First-principles data

DFT (PBEsol) run on Hf₂ZrTiO₈ (#21), under biaxial strain of +0.5% in the (001) plane finished: minimum optical phonon frequency ω_min at the Γ point (imaginary modes negative) = 96.85 cm⁻¹
MACE-MPA-0 (machine-learned potential) run on NbSiO4 (Cmmm) finished: minimum optical phonon frequency ω_min at the Γ point (imaginary modes negative) = 148.0 cm⁻¹
DFT (PBEsol) run on ZnIn2Te4 (I-4) finished: minimum optical phonon frequency ω_min at the Γ point (imaginary modes negative) = 49.34 cm⁻¹
MACE-MPA-0 (machine-learned potential) run on Sn₅S₂SeTe₂ (#107) finished: minimum optical phonon frequency ω_min at the Γ point (imaginary modes negative) = -103.6 cm⁻¹
PET-OMAD-S (machine-learned potential) run on ordered Si₀.₅Ge₀.₅ (#164) finished: minimum optical phonon frequency ω_min at the Γ point (imaginary modes negative) = 73.74 cm⁻¹
r2SCAN meta-GGA run on Cs2AuCuO2 (C2/m) finished: minimum optical phonon frequency ω_min at the Γ point (imaginary modes negative) = 29.68 cm⁻¹
DFT (PBE) run on Cs2ZrWCl6 (P-3m1) finished: minimum optical phonon frequency ω_min at the Γ point (imaginary modes negative) = -206.4 cm⁻¹
MACE-MPA-0 (machine-learned potential) run on LaScTa₂O₈ (#8) finished: minimum optical phonon frequency ω_min at the Γ point (imaginary modes negative) = 64.29 cm⁻¹
MACE-MPA-0 (machine-learned potential) run on PdPt₃Ge₂Si₂ (#6) finished: minimum optical phonon frequency ω_min at the Γ point (imaginary modes negative) = 34.50 cm⁻¹
PET-OMat-S (machine-learned potential) run on BaMnAsBi (#119), at the lattice parameters of BaMnSbBi finished: minimum optical phonon frequency ω_min at the Γ point (imaginary modes negative) = -59.45 cm⁻¹
SevenNet-0+D3(BJ) (machine-learned potential) run on In₂Ga₂Se₃Te (#156) finished: minimum optical phonon frequency ω_min at the Γ point (imaginary modes negative) = 15.49 cm⁻¹
PET-OMat-S (machine-learned potential) run on MoWCo4 (F-43m) finished: minimum optical phonon frequency ω_min at the Γ point (imaginary modes negative) = -55.96 cm⁻¹
PET-OMat-S (machine-learned potential) run on TaRuN2 (P-3m1) finished: minimum optical phonon frequency ω_min at the Γ point (imaginary modes negative) = -66.30 cm⁻¹
SevenNet-0+D3(BJ) (machine-learned potential) run on Al₃As₂Sb (#156), under biaxial strain of -1% in the (0001) plane finished: minimum optical phonon frequency ω_min at the Γ point (imaginary modes negative) = 26.65 cm⁻¹
Stillinger-Weber (force field) run on ordered CdSe₀.₅Te₀.₅ (#115) finished: minimum optical phonon frequency ω_min at the Γ point (imaginary modes negative) = 88.55 cm⁻¹
DFT (PBE) run on Cd₇Sb (#123) finished: minimum optical phonon frequency ω_min at the Γ point (imaginary modes negative) = -25.71 cm⁻¹